We ran RPBE on r²SCAN geometries on B_W in a-Ni55W45 (averaged over sites) (remark: not checked against measurements; a learned potential made the glass; only 1 site gave a value) and found that its substitution energy relative to bulk B and bulk W is 0.90 eV.